H-covered Ge(001)-2×1, with its top layer of Si, reaction H* + H* → H2(g) (recombinative desorption; both atoms leave one Si atom) with both atoms from the first of two neighbouring top atoms that aren't dimerised (SiH-H and SiH-H), cell cross-section 2.56 nm² parallel to the surface | r2SCAN+rVV10 (remark: not checked against measurements) | reaction energy including product desorption: 1.77 eV | ΔEr to the adsorbed product state, prior to desorption: 1.72 eV | desorption energy of the gaseous product: 0.05 eV